crystal	space group	method	result
Tl<sub>2</sub>CuGeCl<sub>5</sub>	Cmc2<sub>1</sub>	r2SCAN+rVV10	electrons per atom (filled shells, Tl 6s) 1.9; band centre from the valence band top (filled shells, Tl 6s) -4.68 eV; electrons per atom (filled shells, Tl 6p) 0.8; electrons per atom (filled shells, Cu 3d) 9.8; band centre from the valence band top (filled shells, Cu 3d) -0.99 eV; electrons per atom (filled shells, Ge 4s) 1.9
TiPdAs	P-62m	r2SCAN	electrons per atom (filled shells, Ti 3d) 2.9; band centre from the Fermi level (filled shells, Ti 3d) -2.06 eV; electrons per atom (filled shells, Pd 4d) 9.1; band centre from the Fermi level (filled shells, Pd 4d) -4.11 eV; electrons per atom (filled shells, As 4s) 1.6; band centre from the Fermi level (filled shells, As 4s) -12.66 eV
Hf2Hg	I4/mmm	r2SCAN	electrons per atom (filled shells, Hf 5d) 3.2; band centre from the Fermi level (filled shells, Hf 5d) -1.86 eV; electrons per atom (filled shells, Hg 5d) 9.8; band centre from the Fermi level (filled shells, Hg 5d) -8.04 eV
RhSe<sub>2</sub> (rhodium diselenide)	Pnnm	r2SCAN	electrons per atom (filled shells, Rh 4d) 8.0; band centre from the Fermi level (filled shells, Rh 4d) -3.34 eV; electrons per atom (filled shells, Se 4p) 4.2; band centre from the Fermi level (filled shells, Se 4p) -4.73 eV
Hf<sub>3</sub>Zr<sub>3</sub>GeSb<sub>2</sub>	P-62m	r2SCAN	electrons per atom (filled shells, Ge 4p) 3.0; band centre from the Fermi level (filled shells, Ge 4p) -3.42 eV; electrons per atom (filled shells, Sb 5s) 1.4; band centre from the Fermi level (filled shells, Sb 5s) -10.78 eV; electrons per atom (filled shells, Sb 5p) 3.6; band centre from the Fermi level (filled shells, Sb 5p) -4.17 eV
Li<sub>2</sub>CoCrO<sub>4</sub>	P2/m	r2SCAN+U	electrons per atom (filled shells, Co 3d) 7.2; band centre from the valence band top (filled shells, Co 3d) -2.64 eV; electrons per atom (filled shells, Cr 3d) 4.1; band centre from the valence band top (filled shells, Cr 3d) -2.16 eV; electrons per atom (filled shells, O 2p) 5.1; band centre from the valence band top (filled shells, O 2p) -3.62 eV
Bi<sub>3</sub>Te<sub>4</sub>O<sub>10</sub>Cl<sub>5</sub>	C2/m	r2SCAN+rVV10	electrons per atom (filled shells, Bi 6s) 1.9; band centre from the valence band top (filled shells, Bi 6s) -8.39 eV; electrons per atom (filled shells, Bi 6p) 1.3; band centre from the valence band top (filled shells, Bi 6p) -3.88 eV; electrons per atom (filled shells, Te 5s) 1.4; band centre from the valence band top (filled shells, Te 5s) -8.75 eV
LaSc<sub>2</sub>Cu<sub>2</sub>Ga<sub>2</sub>	R-3m	r2SCAN	electrons per atom (filled shells, Cu 3d) 9.7; band centre from the Fermi level (filled shells, Cu 3d) -3.24 eV; electrons per atom (filled shells, Ga 4s) 1.2; band centre from the Fermi level (filled shells, Ga 4s) -6.58 eV; electrons per atom (filled shells, Ga 4p) 2.9; band centre from the Fermi level (filled shells, Ga 4p) -1.96 eV
VCoCuAl	F-43m	r2SCAN	electrons per atom (filled shells, Al 3p) 2.8; band centre from the Fermi level (filled shells, Al 3p) -3.82 eV
FeSnSbO<sub>6</sub>	P-31c	r2SCAN+U	electrons per atom (filled shells, Fe 3d) 5.6; band centre from the valence band top (filled shells, Fe 3d) -5.97 eV; electrons per atom (filled shells, Sn 5s) 0.6; band centre from the valence band top (filled shells, Sn 5s) -6.40 eV; electrons per atom (filled shells, Sn 5p) 0.9; band centre from the valence band top (filled shells, Sn 5p) -3.85 eV
Ni6Ge2Sb	P-62m	r2SCAN	electrons per atom (filled shells, Sb 5s) 1.6; band centre from the Fermi level (filled shells, Sb 5s) -11.13 eV; electrons per atom (filled shells, Sb 5p) 3.6; band centre from the Fermi level (filled shells, Sb 5p) -5.29 eV
Na<sub>3</sub>CrV<sub>2</sub>Te<sub>6</sub>	C2/m	r2SCAN+rVV10	electrons per atom (filled shells, Cr 3d) 4.8; band centre from the Fermi level (filled shells, Cr 3d) -2.13 eV; electrons per atom (filled shells, V 3d) 3.8; band centre from the Fermi level (filled shells, V 3d) -1.30 eV; electrons per atom (filled shells, Te 5s) 1.8; band centre from the Fermi level (filled shells, Te 5s) -10.97 eV
Na<sub>2</sub>MnGeO<sub>4</sub>	Pc	r2SCAN+U	electrons per atom (filled shells, Mn 3d) 5.2; band centre from the valence band top (filled shells, Mn 3d) -1.80 eV; electrons per atom (filled shells, Ge 4s) 0.5; band centre from the valence band top (filled shells, Ge 4s) -7.29 eV; electrons per atom (filled shells, Ge 4p) 1.0; band centre from the valence band top (filled shells, Ge 4p) -4.45 eV
Cu<sub>3</sub>CrO<sub>6</sub>	R3	r2SCAN+U	electrons per atom (filled shells, Cu 3d) 9.1; band centre from the valence band top (filled shells, Cu 3d) -3.86 eV; electrons per atom (filled shells, Cr 3d) 3.9; band centre from the valence band top (filled shells, Cr 3d) -3.70 eV; electrons per atom (filled shells, O 2p) 4.9; band centre from the valence band top (filled shells, O 2p) -3.49 eV
Ni<sub>2</sub>RhTe<sub>6</sub>	P-31m	r2SCAN+rVV10	electrons per atom (filled shells, Te 5p) 4.1; band centre from the Fermi level (filled shells, Te 5p) -3.52 eV
Ca2Fe2C3	C2/m	r2SCAN	electrons per atom (filled shells, Fe 3d) 6.8; band centre from the Fermi level (filled shells, Fe 3d) -2.83 eV; electrons per atom (filled shells, C 2p) 3.5; band centre from the Fermi level (filled shells, C 2p) -3.87 eV
La<sub>2</sub>GaSi<sub>3</sub>	Imm2	r2SCAN	electrons per atom (filled shells, La 5d) 2.2; band centre from the Fermi level (filled shells, La 5d) -2.61 eV; electrons per atom (filled shells, La 4f) 0.2; band centre from the Fermi level (filled shells, La 4f) -1.80 eV; electrons per atom (filled shells, Ga 4s) 1.0; band centre from the Fermi level (filled shells, Ga 4s) -7.59 eV
C<sub>6</sub>H<sub>4</sub>Cl<sub>2</sub>O<sub>2</sub>	P2<sub>1</sub>/c	r2SCAN+rVV10	electrons per atom (filled shells, C 2p) 2.6; band centre from the valence band top (filled shells, C 2p) -5.31 eV; electrons per atom (filled shells, H 1s) 0.5; band centre from the valence band top (filled shells, H 1s) -6.93 eV; electrons per atom (filled shells, O 2p) 4.7; band centre from the valence band top (filled shells, O 2p) -5.53 eV
LuPb<sub>2</sub>	I4/mmm	r2SCAN	electrons per atom (filled shells, Pb 6p) 2.5; band centre from the Fermi level (filled shells, Pb 6p) -2.31 eV
C14H6CuN7	C2221	r2SCAN+rVV10	electrons per atom (filled shells, Cu 3d) 9.6; band centre from the valence band top (filled shells, Cu 3d) -0.60 eV; electrons per atom (filled shells, C 2p) 2.4; band centre from the valence band top (filled shells, C 2p) -5.54 eV; electrons per atom (filled shells, N 2p) 3.6; band centre from the valence band top (filled shells, N 2p) -4.39 eV
LaY<sub>2</sub>P<sub>3</sub>	Immm	r2SCAN	electrons per atom (filled shells, La 5d) 2.0; electrons per atom (filled shells, La 4f) 0.2; band centre from the Fermi level (filled shells, La 4f) -1.42 eV; electrons per atom (filled shells, Y 4d) 1.9; electrons per atom (filled shells, P 3p) 4.0; band centre from the Fermi level (filled shells, P 3p) -1.92 eV
Rb<sub>2</sub>LaF<sub>6</sub>	P-62m	r2SCAN	electrons per atom (filled shells, Rb 4p) 6.0; band centre from the Fermi level (filled shells, Rb 4p) -6.61 eV; electrons per atom (filled shells, La 5d) 0.9; band centre from the Fermi level (filled shells, La 5d) -1.81 eV; electrons per atom (filled shells, La 4f) 0.2; band centre from the Fermi level (filled shells, La 4f) -1.13 eV
AgZn<sub>14</sub>Ga	Amm2	r2SCAN	electrons per atom (filled shells, Ag 4d) 9.8; band centre from the Fermi level (filled shells, Ag 4d) -5.77 eV; electrons per atom (filled shells, Zn 3d) 10; band centre from the Fermi level (filled shells, Zn 3d) -7.90 eV; electrons per atom (filled shells, Ga 4s) 1.6; band centre from the Fermi level (filled shells, Ga 4s) -6.96 eV
Cs<sub>2</sub>PaSeI<sub>5</sub>	I4mm	r2SCAN+rVV10	electrons per atom (filled shells, Cs 5p) 6.0; band centre from the valence band top (filled shells, Cs 5p) -7.73 eV; electrons per atom (filled shells, Pa 6d) 2.9; electrons per atom (filled shells, Pa 5f) 1.7; band centre from the valence band top (filled shells, Pa 5f) -0.90 eV; electrons per atom (filled shells, Se 4p) 4.4